Computed values

monoclinic ordered Hf$_{0.25}$Ti$_{0.75}$O$_{2}$ (P2/m), (001) biaxial strain, ε = -0.5% | DFT-PBE | hole mass (harmonic mean over directions) 2.346 m_e | energy relative to the unstrained cell 0.530 meV/atom | mean in-plane stress, positive in tension -1.507 GPa